Simulation summary

Calculations on RbK2WS4 (I-42m) with MS-B86bl (remark: doubtful: the cell and its end members may not have kept one structure) yield an energy of mixing ΔE_mix (reference states: K3WS4 and Rb3WS4, both in space group I-43m) of 0.783 meV atom⁻¹.
Calculations on Ba6Se3TeS2 (C2/m) ((001) in-plane biaxial strain of -2%) with PBEsol yield a lowest q = 0 optical phonon frequency ν_opt (minus sign if imaginary) of 47.34 cm⁻¹, a relative permittivity εr (electronic contribution, averaged over directions) of 5.610 and a direction-averaged n(0) of 2.369.
With r²SCAN, we obtain for LiAg3TiSe4 (P-43m) an electron effective mass of 1.75 m₀.
Calculations on Cs2K2TiTe4 (C222) with PBEsol yield a theoretical minimum direct band gap of 1.593 eV.
Calculations on YAgTe2 (Pmm2) with MS0 (remark: doubtful) yield a mh* (harmonic average over directions) of 0.424 m₀.
Calculations on YWN3 (P21/m) with PBEsol yield a G_VRH of 41.54 GPa, a Young's modulus (Voigt–Reuss–Hill average) of 108.8 GPa, an isotropic Poisson ratio (VRH) of 0.310, a polycrystalline P-wave velocity of 4.710 km/s and a polycrystalline shear wave velocity of 2.474 km/s.
Calculations on In2Al2N3Sb (Pm) ((100) in-plane biaxial strain of -1.5%) with PBEsol yield a lowest q = 0 optical phonon frequency ν_opt (minus sign if imaginary) of 67.02 cm⁻¹.
With mBEEF, we obtain for La3Pb2Ga (P-3m1) a density of states within about 0.2 eV of the Fermi energy of 0.885 states/eV per atom.
With r²SCAN, we obtain for alpha-ZnP2 ((001) biaxial strain, ε∥ = +3%, ε⊥ = 0) a nearest-neighbor distance averaged over all atoms of 2.262 Å, a shortest P–X distance (X in the first shell) of 2.196 Å and a distance from phosphorus to the furthest atom in its first coordination sphere of 2.463 Å.
Calculations on Mg3V2O8 (Cmce) ((100) in-plane biaxial strain of +0.5%) with PBEsol yield a volume of 11.1 Å^3/atom.
Calculations on Cu3BiS2Te2 (Cmm2) with MS-PBEl yield a theoretical E_gap of 0.00 eV.
With PBEsol, we obtain for NaBZrO4 (I-4) a theoretical E_gap of 4.25 eV.